Computed values

gas-phase reaction Si(CH3)3(OCH3) + Si(CH3)(OSiH3)3 → Si(CH3)4 + Si(OCH3)(OSiH3)3, second reactant: a molecular model of a methyl; surface modeled: a low-k organosilicate | ωB97X-D3(BJ) | Si-O distance (reacting bond in the first reactant) 1.66 Å | Si-O Mayer bond order (reacting bond in the first reactant) 1.12 | Hirshfeld charge on the Si in the first reactant 0.43 e | Si-C distance (reacting bond in the second reactant) 1.84 Å | Si-C Mayer bond order (reacting bond in the second reactant) 1.22 | Hirshfeld charge on the Si at the reaction site in the second reactant 0.57 e